* ordered Ge0.75Si0.25 (R-3), As-for-Si substitution (As_Si), site fraction 1/16: DFT-LDA density of states N(E) averaged over approximately E_F ± 0.4 eV 0.215 states/eV per atom
* ordered GaSe0.75S0.25 (Pmn21), neutral Ga vacancy defect (Vac_Ga) (site 4 of 4), 32-site supercell: TASK (remark: doubtful: the moment doesn't fit the electron count, so bands are partly filled on this k-mesh) total spin magnetic moment of the cell 0.553 Bohr magnetons, maximum site-projected spin moment 0.052 Bohr magnetons
* V2FePt3 (Cmmm), (0 1 0) face, film thickness 11.3 Å: DFT (PBEsol) (remark: not the ground state; doubtful) work function Φ 4.9 eV
* Y3PtAl3Si2 (P-62m), neutral Y-on-Al antisite defect (Y_Al), 27-site supercell: DFT (PBEsol) density of states N(E) averaged over approximately E_F ± 0.4 eV 0.430 states/eV per atom
* ordered W0.5Mo0.5O3 (Pm), 2D sheet, 2-layer stack: LAK calculated direct gap E_g,dir 2.109 eV
* Ti5Mo5Ge3Si3 (Cm), Zr-for-Ti substitution (Zr_Ti) (next to 2 Ge, 2 Mo, 3 Si and 4 Ti), site fraction 1/10: N12 (remark: doubtful: it includes the strain energy of another functional's geometry) substitution energy 0.1 eV
* Fe3Co5Ni2 (Cm), Mn substituting for Fe (site 1 of 3), 1 in 9: r2SCAN meta-GGA density of states N(E) averaged over approximately E_F ± 0.4 eV 0.850 states/eV per atom, spin polarization near E_F -68.83 %, total spin magnetic moment of the cell 54.59 Bohr magnetons, maximum site-projected spin moment 3.172 Bohr magnetons
* CaLaCuGa (F-43m): HSE06 hybrid DFT density of states N(E) averaged over approximately E_F ± 0.2 eV 0.547 states/eV per atom, ⟨v_F⟩ 5.210 10⁵ m/s
* SrMg4Ga2 (Cmmm), (1 0 0) face, film thickness 11.3 Å: DFT-LDA work function Φ 3.8 eV
* Mg2SnSiAs4 (I-4), (1 0 0) face, film thickness 12.0 Å: HSE06 hybrid DFT avg. NN distance r_NN 2.466 angstrom, geometric slab thickness excluding atomic radii 11.92 angstrom, minimum distance between any two atoms 2.342 angstrom
* TaPtSe2Te2 (P-3m1), P-for-Se substitution (P_Se), site fraction 1/8: r²SCAN+rVV10 substitution energy 0.5 eV
* MgPt5Ga (P4/mmm), As substituting for Ga, 1 in 4: r2SCAN meta-GGA density of states N(E) averaged over approximately E_F ± 0.4 eV 0.661 states/eV per atom